Calculated properties

optB88-vdW//rev-vdW-DF2 gives the reaction Mo(N(CH3)2)3(NH)* → Mo(N(CH3)2)3N* + H* on Mo/N-terminated β-Mo2N(001) (remark: the same calculation in rev-vdW-DF2 missed its lab check) an activation barrier from the adsorbed reactant of 0.99 eV.
ωB97M-V//ωB97X-D3(BJ) predicts that gaseous RuClBr2 (name: dibromochlororuthenium) (remark: not checked against measurements; a ground state's spin is unsure) has an adiabatic ionization energy of 9.42 eV.